Simulation summary

Sn3Ag12Au (Amm2, orthorhombic) was studied in DFT-HSE06, where its density of electronic states g(E) within roughly 0.4 eV on either side of the Fermi level equals 0.250 states/eV per atom.
Within DFT-r2SCAN, substitutional gadolinium on the yttrium site (Gd_Y) (site 1 of 2) in YSi3 (I4/mmm, tetragonal) (1 out of 8) is found to have a ΔE_sub of 0.05 eV.
Within DFT-r2SCAN, the (110) surface of CrMoAs2 (Pmc21) (14.5 Å film) (remark: doubtful) is found to have a work function of 4.97 eV.
Within DFT-PBEsol, the (110) surface of In2PSb (Amm2) (6.4 Å film) is found to have a specific surface energy of 0.41 J/m^2.
Within DFT-r2SCAN, substitutional bismuth on the antimony site (Bi_Sb) in Y8Sb3PTe4 (R-3m, rhombohedral) (1 out of 6) is found to have a density of electronic states g(E) within roughly 0.4 eV on either side of the Fermi level of 0.391 states/eV per atom.
Within DFT-HSE06, the (010) surface of Sc5YP6 (C2/m, monoclinic) (slab thickness = 5.6 Å) (remark: doubtful) is found to have a calculated energy band gap of 0.20 eV.
Within DFT-HSE06, a neutral vacant arsenic site (Va_As) (site 2 of 3) in Al5As3Sb2 (R3m, rhombohedral) (simulation box of 40 atoms) is found to have a calculated energy of the lowest unoccupied state relative to the highest occupied state of 0.000 eV.
Within HSE06+D3, MgCaP2Te5Se (P1, triclinic) is found to have a V/N of 31.1 A^3/atom.
SnCdAg2S3Se (Cm, monoclinic) was studied in DFT-r2SCAN, where its E_form equals -0.44 eV/atom.
The (100) surface of NiCoIr2 (I-4m2, tetragonal) (slab thickness = 7.2 Å) was studied in HSEsol, where its density of electronic states g(E) within roughly 0.2 eV on either side of the Fermi level equals 0.450 states/eV per atom, its spin polarisation of the electronic states near the Fermi level equals -9.76 % and its maximum local spin moment equals 2.224 Bohr magnetons.
Within DFT-r2SCAN, Pt5ZnAl2 (Cmmm) is found to have a density of electronic states g(E) within roughly 0.4 eV on either side of the Fermi level of 0.193 states/eV per atom.
NiCoMo2Si2 (R3m, rhombohedral) was studied in DFT-r2SCAN, where its E_form equals -0.06 eV/atom.
Substitutional oxygen on the nitrogen site (O_N) (next to 2 Nb and 4 Ti) in Nb2Ti3C2N3 (I4/mmm, tetragonal) (1 out of 15) was studied in DFT-r2SCAN, where its ΔE_sub equals -1.86 eV.
Bi substituting for Hf in HfTi4N5 (I4/mmm) (1 in 5) was studied in DFT-HSE06, where its ΔE_sub equals 9.48 eV.
Within DFT-PBEsol, a neutral vacant cadmium site (Va_Cd) in CdThNAs (R-3m, rhombohedral) (32-atom supercell, referenced to the pure elements) is found to have a defect formation energy of 1.25 eV.
The (11-20) surface of Al2ScYN4 (R3m, rhombohedral) (slab thickness = 7.8 Å) was studied in r²SCAN+SOC, where its specific surface energy equals 2.21 J/m^2.